Computed values

| Crystal | Space group | Case | Functional | Remark | E_vac − E_CBM [eV] |
|---|---|---|---|---|---|
| TiRb2Cl4Br2 | I4/mmm, no. 139 | (101) surface plane, 11.7 Å thick film | LDA | - | 4.7 |
| Pb4SnSe2Te3 | Cm | (010) surface, 4.4 Å film | PBEsol | - | 3.6 |
| Bi2Ti2O7 | C2/m | (110) surface, 16.7 Å film | LDA | - | 4.0 |
| calcium gold arsenide (CaAuAs) | P6_3mc, no. 186 | (11-20) surface plane, 4.4 Å thick film | r²SCAN | - | 3.4 |
| GeO2 | Pnma, no. 62 | (100) surface plane, 7.2 Å thick film | revTPSS | - | 4.0 |
| strontium zinc oxide (SrZnO2) | R-3m, no. 166 | (11-20) surface plane, 7.6 Å thick film | r²SCAN | - | 2.1 |
| InGaSeTe | P63mc | sheet, 1 layer | rVV10 | doubtful | 4.6 |
| sodium lanthanum chloride (Na3LaCl6) | R-3, no. 148 | (10-10) surface plane, 8.1 Å thick film | mBEEF | - | 3.6 |
| Al2In3NP4 | Cm, no. 8 | (010) surface plane, 5.9 Å thick film | HSE12+SOC | - | 4.2 |
| Zr2N2Se | P6_3/mmc, no. 194 | (10-11) surface plane, 12.2 Å thick film | r²SCAN+rVV10 | - | 4.4 |
| tin zirconium sulfide (SnZrS3) | Pnma, no. 62 | (010) surface plane, 5.5 Å thick film | PBEsol | - | 4.3 |
| GeSi5 | P2/c, no. 13 | (001) surface plane, 12.3 Å slab, dangling bonds saturated with H | optB88-vdW | doubtful: the cells may differ in a second way, such as a distortion that only some of them made, so their differences needn't come from the stated change | 3.8 |
| layered antiperovskite Na4OI2 | - | (100) surface plane, 6.9 Å thick film | HSE06 | - | 2.1 |
| AcOCl | P4/nmm, no. 129 | (100) surface plane, 8.4 Å thick film | HSE06 | - | 1.2 |
| CoPS3 | C2/m, no. 12 | 2D sheet, 2-layer slab | r²SCAN+rVV10 | - | 4.8 |
| Cd3HgSe4 | Pmc21 | (110) surface, 11.3 Å film | HSE06 | - | 4.3 |